At the RPBE on rescaled r2SCAN geometries level, cleavage along a (111) plane doped with Ge at Al sites in aluminum (Al) (Fm-3m) (Ge coverage 3.63 atoms nm⁻² or 1 per 4 primitive 1×1 cells, no net cell charge, cleavage through a 2.30 Å interlayer gap) (remark: the same calculation in r2SCAN missed its lab check) shows a change in the relaxed work of separation per Ge atom (its segregation energy from the crystal to the new surface, negative if it embrittles) of -0.35 eV and a relative change in the relaxed work of separation (from the pure crystal's) of -12.9 %.